Simulation summary

r2SCAN+rVV10 predicts that the reaction Hf* + NbCl5(g) → [1 Nb in Hf's place, with 1 Cl adsorbed]* + HfCl4(g) at a top Hf atom (originally bonded to 6 O) on bare monoclinic HfO2(-111) (1.31 nm² cell) (remark: not checked against measurements) has a reaction energy of the conversion of -1.10 eV.

ωB97M-V//r2SCAN+rVV10 gives the reaction Zn* + BCl3(g) → [1 B in Zn's place, with 1 Cl adsorbed]* + ZnCl2(g) at a top Zn atom (originally bonded to 3 O) on bare wurtzite ZnO(10-10) (1.34 nm² cell) (remark: not checked against measurements) a reaction energy of the conversion of -3.24 eV.

RPBE//r2SCAN+rVV10 predicts that the reaction Al* + MoF6(g) → [1 Mo in Al's place, with 3 F adsorbed]* + AlF3(g) at a top Al atom (originally bonded to 3 O) on clean α-Al2O3(0001) surface (1.37 nm^2 surface supercell) (remark: not checked against measurements) has a reaction energy of the conversion of -4.36 eV.

rev-vdW-DF2//r2SCAN+rVV10 gives the reaction Mg* + MoF6(g) → [1 Mo in Mg's place, with 4 F adsorbed]* + MgF2(g) at a top Mg atom (originally bonded to 5 O) on bare MgO(100) (1.41 nm² cell) (remark: not checked against measurements) a reaction energy of the conversion of -2.06 eV.

r2SCAN+rVV10 gives the reaction Ti* + HfCl4(g) → [1 Hf in Ti's place]* + TiCl4(g) at a top Ti atom (originally bonded to 5 O) on bare anatase TiO2(101) (1.55 nm² cell) (remark: not checked against measurements) a reaction energy of the conversion of 0.09 eV.